r²SCAN predicts that LaY5In3 in P63/mcm has a magnitude of the In quadrupole coupling constant of 51.1 MHz and a maximum indium nuclear quadrupole resonance (NQR) frequency of 8.02 MHz.
r²SCAN predicts that NaCaScF₆ in P4₂nm has a magnitude of the Ca quadrupole coupling constant of 2.08 MHz, a maximum calcium nuclear quadrupole resonance (NQR) frequency of 0.445 MHz, a V_zz at the Sc nucleus of 2.04 ×10²¹ V/m², an EFG asymmetry parameter η at the Sc site of 0.79, a magnitude of the Sc quadrupole coupling constant of 10.8 MHz and a maximum scandium nuclear quadrupole resonance (NQR) frequency of 2.16 MHz.
r²SCAN gives ZnHfTeO₆ in P3̄1c a magnitude of the O quadrupole coupling constant of 6.73 MHz and a maximum oxygen nuclear quadrupole resonance (NQR) frequency of 1.92 MHz.
r²SCAN gives Ba₂SrCu₂ in P4/mbm a magnitude of the Sr quadrupole coupling constant of 6.47 MHz, a maximum strontium nuclear quadrupole resonance (NQR) frequency of 1.08 MHz, a V_zz at the Cu nucleus of -2.48 ×10²¹ V/m², an EFG asymmetry parameter η at the Cu site of 0.97, a magnitude of the Cu quadrupole coupling constant of 13.2 MHz and a maximum copper nuclear quadrupole resonance (NQR) frequency of 7.57 MHz.
r²SCAN+rVV10 gives C₁₀H₁₉NO in P2₁ a magnitude of the N quadrupole coupling constant of 3.40 MHz and a maximum nitrogen nuclear quadrupole resonance (NQR) frequency of 2.83 MHz.
r²SCAN predicts that Ca2Cu4Zn3Ga in P-4m2 has a magnitude of the Ga quadrupole coupling constant of 9.00 MHz and a maximum gallium nuclear quadrupole resonance (NQR) frequency of 4.50 MHz.
r²SCAN predicts that CsInSn₂F₈ in P1̄ has a magnitude of the In quadrupole coupling constant of 115 MHz, a maximum indium nuclear quadrupole resonance (NQR) frequency of 18.6 MHz, a V_zz at the Sn nucleus of -23.9 ×10²¹ V/m² and an EFG asymmetry parameter η at the Sn site of 0.21.
r²SCAN gives BaCuO₂Br in Cmcm a magnitude of the Cu quadrupole coupling constant of 71.7 MHz, a maximum copper nuclear quadrupole resonance (NQR) frequency of 36.0 MHz, a V_zz at the O nucleus of -11.4 ×10²¹ V/m², an EFG asymmetry parameter η at the O site of 0.08, a magnitude of the O quadrupole coupling constant of 7.06 MHz and a maximum oxygen nuclear quadrupole resonance (NQR) frequency of 2.12 MHz.